First-principles data

Compound; Symmetry; System; Theory; Remark; Result
hexagonal B₂Ti; P6/mmm, hexagonal; migration of the Al interstitial; PBEsol on r2SCAN geometries; not checked against measurements; "barrier to migration parallel to the (001) plane 2.29 eV; migration energy for three-dimensional diffusion 2.66 eV; ΔE (true interstitial − most stable form, on a host atom's site) 2.21 eV; migration barrier for purely interstitial diffusion, without occupying a host lattice site 0.09 eV"
Mo2N; I41/amd; Au migration by the interstitial mechanism; PBEsol on r2SCAN geometries; "not checked against measurements; the host's order may not be its lowest; the perfect host can distort, which makes this less sure; a lower, rearranged form of the interstitial may be missing; the whole cell distorts, so it may depend on the cell's size"; "barrier to migration parallel to the (001) plane 2.16 eV; migration energy for three-dimensional diffusion 2.23 eV; E_sol of Au at the highest saddle point (μ_Au = E_bulk) 7.83 eV"
the Ni adatom on Ni/Si-terminated L12 Ni3Si(100); -; top atoms shifted to the lowest form found in the cut's own cell; DFT (PBEsol); "the same calculation in r2SCAN missed its lab check on pure metals' adatoms; uses lower magnetic states in which it wasn't relaxed"; "migration energy barrier 0.23 eV; sum of formation and migration energies for diffusion, stoichiometric composition at 300 °C 1.03 eV"
HfSiO4; I41/amd; Ti migration by the interstitial mechanism, path: the lowest for long-range travel along one line, charge +2; hybrid DFT (HSE06); not checked against measurements; "migration energy barrier 0.29 eV; migration volume (positive if pressure raises the barrier) 1.0 Å³"
wurtzite AlN; -; migration of the Ni interstitial, path: the lowest for long-range travel within one plane, charge 0; DFT (PBEsol); not checked against measurements; "migration energy barrier 0.95 eV; migration volume (positive if pressure raises the barrier) 1.1 Å³; dE_m/dε for in-plane biaxial strain, (001) plane (ε > 0 in tension) -12 meV/%; smallest signed change in migration barrier per unit tensile strain over all orientations, uniaxial stress along [100] -30 meV/%; largest (most positive) strain coefficient of the migration energy among orientations, under uniaxial tension along [100] 13 meV/%"
diffusion of the Cu self-interstitial along the metastable form of the Σ5 (310)[001] symmetric tilt grain boundary in θ-CuAl2; -; -; RPBE; "not checked against measurements; metastable, as the host can rebuild around the defect; a path might leave an antisite behind"; "energy barrier to migration along [13̄0] 0.86 eV; minimum migration barrier over directions, relative to the bulk value -0.48 eV; migration barrier in the easiest direction minus the bulk's, plus the segregation energy -1.51 eV"
tetragonal rutile O₂Sn; -; O-vacancy-assisted migration of O-site Cl, path: the lowest for long-range travel, charge +3; hybrid DFT (HSE06); not checked against measurements; migration energy barrier 1.86 eV
cubic O₃Sc₂; -; migration of the Li interstitial, path: the lowest for long-range travel, charge +1; DFT (r2SCAN); not checked against measurements; migration energy barrier 0.53 eV